DFT results

crystal & symmetry & functional & result \\
\hline
AlAu2Zr & P63/mmc & EAM (force field) & arithmetic mean of the Voigt and Reuss shear moduli 13.76 GPa; isotropic Young's modulus in the Voigt–Reuss–Hill (VRH) scheme 39.40 GPa; elastic stiffness constant C11 105.3 GPa; elastic stiffness constant C12 92.52 GPa; elastic stiffness constant C13 76.61 GPa; elastic stiffness constant C33 172.1 GPa \\
InIr2SiSr2 & P4mm & PET-OMat-S (machine-learned potential) & arithmetic mean of the Voigt and Reuss shear moduli 34.41 GPa; isotropic Young's modulus in the Voigt–Reuss–Hill (VRH) scheme 82.26 GPa; elastic stiffness constant C11 136.3 GPa; elastic stiffness constant C12 26.69 GPa; elastic stiffness constant C13 19.80 GPa; elastic stiffness constant C33 48.77 GPa \\
BaFSe2Y & P4/mmm & PET-MAD-S 1.6+D3(BJ) (machine-learned potential) & arithmetic mean of the Voigt and Reuss shear moduli 33.22 GPa; isotropic Young's modulus in the Voigt–Reuss–Hill (VRH) scheme 83.89 GPa; elastic stiffness constant C11 126.9 GPa; elastic stiffness constant C12 29.60 GPa; elastic stiffness constant C13 15.05 GPa; elastic stiffness constant C33 157.6 GPa \\
AgGaHg2Te4 & I-42m & LDA & arithmetic mean of the Voigt and Reuss shear moduli 16.81 GPa; isotropic Young's modulus in the Voigt–Reuss–Hill (VRH) scheme 45.34 GPa; elastic stiffness constant C11 63.90 GPa; elastic stiffness constant C12 43.03 GPa; elastic stiffness constant C13 43.13 GPa; elastic stiffness constant C33 61.86 GPa \\
sodium hexafluorotantalate & Fm-3m & PET-MAD-S 1.6 (machine-learned potential) & arithmetic mean of the Voigt and Reuss shear moduli 8.23 GPa; isotropic Young's modulus in the Voigt–Reuss–Hill (VRH) scheme 22.33 GPa; elastic stiffness constant C11 69.14 GPa; elastic stiffness constant C12 4.60 GPa; elastic stiffness constant C44 1.60 GPa; Poisson's ratio ν_H in the Hill approximation 0.357 \\
BaS2Se4Sr5 & Cm & MACE-MPA-0+D3(BJ) (machine-learned potential) & arithmetic mean of the Voigt and Reuss shear moduli 30.10 GPa; isotropic Young's modulus in the Voigt–Reuss–Hill (VRH) scheme 74.17 GPa; maximum zone-centre vibrational frequency of the computational cell 231.6 cm⁻¹; alloy formation enthalpy from the P-3m1 parent compounds Ba3SSe2 and Sr3SSe2 9.415 meV/atom; Poisson's ratio ν_H in the Hill approximation 0.232; polycrystalline longitudinal sound velocity 4.426 km s⁻¹ \\
Al3CuTi4 & P4/mmm & MACE-MPA-0 (machine-learned potential) & arithmetic mean of the Voigt and Reuss shear moduli 61.43 GPa; isotropic Young's modulus in the Voigt–Reuss–Hill (VRH) scheme 158.3 GPa; elastic stiffness constant C11 199.5 GPa; elastic stiffness constant C12 69.17 GPa; elastic stiffness constant C13 104.7 GPa; elastic stiffness constant C33 165.1 GPa \\
AgAlTi & Immm & PET-OMAD-S (machine-learned potential) & arithmetic mean of the Voigt and Reuss shear moduli 48.93 GPa; isotropic Young's modulus in the Voigt–Reuss–Hill (VRH) scheme 127.9 GPa; Poisson's ratio ν_H in the Hill approximation 0.307; polycrystalline longitudinal sound velocity 5.281 km s⁻¹; aggregate shear-wave velocity V_S 2.788 km s⁻¹; Debye temperature from elastic constants 367.8 K \\
Ga4La4O4S5Se3 & Pm & GGA-PBEsol & arithmetic mean of the Voigt and Reuss shear moduli 38.14 GPa; isotropic Young's modulus in the Voigt–Reuss–Hill (VRH) scheme 98.86 GPa; maximum zone-centre vibrational frequency of the computational cell 668.1 cm⁻¹; alloy formation enthalpy from the Pbcm parent compounds LaGaOS2 and LaGaOSe2 8.779 meV/atom; Poisson's ratio ν_H in the Hill approximation 0.296; polycrystalline longitudinal sound velocity 4.778 km s⁻¹ \\
As2B4PSb & Pmm2 & PET-MAD-S 1.6 (machine-learned potential) & arithmetic mean of the Voigt and Reuss shear moduli 115.6 GPa; isotropic Young's modulus in the Voigt–Reuss–Hill (VRH) scheme 269.4 GPa; Poisson's ratio ν_H in the Hill approximation 0.165; hardness (Vickers, empirical estimate) 17.46 GPa; polycrystalline longitudinal sound velocity 7.536 km s⁻¹; aggregate shear-wave velocity V_S 4.775 km s⁻¹ \\
CdInGaSe2Te2 & C2 & PET-MAD-S 1.6 (machine-learned potential) & arithmetic mean of the Voigt and Reuss shear moduli 16.05 GPa; isotropic Young's modulus in the Voigt–Reuss–Hill (VRH) scheme 40.82 GPa; Poisson's ratio ν_H in the Hill approximation 0.272; polycrystalline longitudinal sound velocity 3.087 km s⁻¹; aggregate shear-wave velocity V_S 1.728 km s⁻¹; Debye temperature from elastic constants 181.6 K \\
Nb2Se5 & C2/c & GGA-PBEsol & arithmetic mean of the Voigt and Reuss shear moduli 26.94 GPa; isotropic Young's modulus in the Voigt–Reuss–Hill (VRH) scheme 67.94 GPa; Poisson's ratio ν_H in the Hill approximation 0.261; polycrystalline longitudinal sound velocity 3.723 km s⁻¹; aggregate shear-wave velocity V_S 2.117 km s⁻¹; Debye temperature from elastic constants 246.7 K \\
Sr6ZrO8 & Fm-3m & GGA-PBEsol & arithmetic mean of the Voigt and Reuss shear moduli 58.52 GPa; isotropic Young's modulus in the Voigt–Reuss–Hill (VRH) scheme 145.1 GPa; elastic stiffness constant C11 176.7 GPa; elastic stiffness constant C12 51.11 GPa; elastic stiffness constant C44 55.84 GPa \\
ordered Ga0.75Al0.25P0.25Sb0.75 & Amm2 & GGA-PBEsol & arithmetic mean of the Voigt and Reuss shear moduli 32.08 GPa; isotropic Young's modulus in the Voigt–Reuss–Hill (VRH) scheme 80.90 GPa; Poisson's ratio ν_H in the Hill approximation 0.261; hardness (Vickers, empirical estimate) 4.844 GPa; polycrystalline longitudinal sound velocity 4.476 km s⁻¹; aggregate shear-wave velocity V_S 2.545 km s⁻¹ \\
SrSnO3 & R-3 & GGA-PBEsol & arithmetic mean of the Voigt and Reuss shear moduli 47.03 GPa; isotropic Young's modulus in the Voigt–Reuss–Hill (VRH) scheme 124.6 GPa; elastic stiffness constant C11 212.5 GPa; elastic stiffness constant C12 115.7 GPa; elastic stiffness constant C13 71.05 GPa \\
ordered Ba0.5Ca0.5S & R-3m & r²SCAN & arithmetic mean of the Voigt and Reuss shear moduli 31.36 GPa; isotropic Young's modulus in the Voigt–Reuss–Hill (VRH) scheme 78.18 GPa; elastic stiffness constant C11 87.62 GPa; elastic stiffness constant C12 28.99 GPa; elastic stiffness constant C13 35.00 GPa \\
C2GePZr4 & P-6m2 & PET-OMAD-S (machine-learned potential) & arithmetic mean of the Voigt and Reuss shear moduli 95.44 GPa; isotropic Young's modulus in the Voigt–Reuss–Hill (VRH) scheme 236.6 GPa; elastic stiffness constant C11 251.5 GPa; elastic stiffness constant C12 96.39 GPa; elastic stiffness constant C13 95.51 GPa; elastic stiffness constant C33 288.1 GPa \\
AuBaO2 & C2/m & r²SCAN & arithmetic mean of the Voigt and Reuss shear moduli 26.36 GPa; isotropic Young's modulus in the Voigt–Reuss–Hill (VRH) scheme 71.49 GPa; Poisson's ratio ν_H in the Hill approximation 0.356; polycrystalline longitudinal sound velocity 3.741 km s⁻¹; aggregate shear-wave velocity V_S 1.769 km s⁻¹ \\
AsAuKRb & Ama2 & PET-OMAD-S (machine-learned potential) & arithmetic mean of the Voigt and Reuss shear moduli 9.48 GPa; isotropic Young's modulus in the Voigt–Reuss–Hill (VRH) scheme 24.51 GPa; Poisson's ratio ν_H in the Hill approximation 0.292; polycrystalline longitudinal sound velocity 2.438 km s⁻¹; aggregate shear-wave velocity V_S 1.321 km s⁻¹; Debye temperature from elastic constants 140.8 K \\
C2CuLi & P4/mmm & HSE06 & arithmetic mean of the Voigt and Reuss shear moduli 24.71 GPa; isotropic Young's modulus in the Voigt–Reuss–Hill (VRH) scheme 63.96 GPa; elastic stiffness constant C11 63.34 GPa; elastic stiffness constant C12 3.83 GPa; elastic stiffness constant C13 2.13 GPa; elastic stiffness constant C33 504.2 GPa \\
N2PRb & Fd-3m & rVV10 & arithmetic mean of the Voigt and Reuss shear moduli 113.1 GPa; isotropic Young's modulus in the Voigt–Reuss–Hill (VRH) scheme 276.7 GPa; elastic stiffness constant C11 258.6 GPa; elastic stiffness constant C12 121.3 GPa; elastic stiffness constant C44 158.0 GPa \\
ordered K0.5Na0.5ZnSb & P-3m1 & PET-OMat-S (machine-learned potential) & arithmetic mean of the Voigt and Reuss shear moduli 18.33 GPa; isotropic Young's modulus in the Voigt–Reuss–Hill (VRH) scheme 44.15 GPa; elastic stiffness constant C11 87.19 GPa; elastic stiffness constant C12 23.95 GPa; elastic stiffness constant C13 4.95 GPa; elastic stiffness constant C33 26.26 GPa \\
BaLi2O4Zr & I-42m & MACE-MPA-0 (machine-learned potential) & arithmetic mean of the Voigt and Reuss shear moduli 27.74 GPa; isotropic Young's modulus in the Voigt–Reuss–Hill (VRH) scheme 72.78 GPa; elastic stiffness constant C11 129.0 GPa; elastic stiffness constant C12 50.17 GPa; elastic stiffness constant C13 36.24 GPa; elastic stiffness constant C33 89.85 GPa \\
Au2GeSe2Te2Zn & P1 & PET-MAD-S 1.6 (machine-learned potential) & arithmetic mean of the Voigt and Reuss shear moduli 10.60 GPa; isotropic Young's modulus in the Voigt–Reuss–Hill (VRH) scheme 27.20 GPa; Poisson's ratio ν_H in the Hill approximation 0.283; polycrystalline longitudinal sound velocity 2.214 km s⁻¹; aggregate shear-wave velocity V_S 1.219 km s⁻¹; Debye temperature from elastic constants 134.0 K \\